Simulation summary

Compound, Case, Functional, Remark, Result
"Si(100)-(2×1) where each dimer bears one OH on one atom and one H on the other, the OH all on the same side of the row", "one impact of a neutral 25 eV Ar atom, incident along the normal, aimed at a point 0.1 Å from the highest Si atom, on a line that passes 0.97 Å from H 2.0 Å above the top and 0.73 Å from O 1.5 Å above the top, slab at 0 K, at the moment of the greatest force on the projectile", r2SCAN molecular dynamics, "the total energy wasn't well conserved; one trajectory, not a mean", instantaneous projectile kinetic energy 13.80 eV
surface-fluorinated monoclinic HfO₂(-111) (F areal density 18.3 nm⁻²), "one impact of a neutral 25 eV Ar atom, 55° off-normal incidence, trajectory 1.85 Å from F sitting 1.2 Å above the top and 0.91 Å from F sitting 0.9 Å above the top, 0 K substrate, depths referenced to the uppermost host atom, positive downward, negative above it", r2SCAN molecular dynamics, "the total energy wasn't well conserved; one trajectory, not a mean", instantaneous projectile kinetic energy (t = 1.2 fs) 25.00 eV; instantaneous projectile kinetic energy (t = 7.1 fs) 24.99 eV; instantaneous projectile kinetic energy (t = 13 fs) 24.98 eV; instantaneous projectile kinetic energy (t = 18.9 fs) 24.96 eV; instantaneous projectile kinetic energy (t = 24.8 fs) 24.82 eV; instantaneous projectile kinetic energy (t = 30.8 fs) 24.14 eV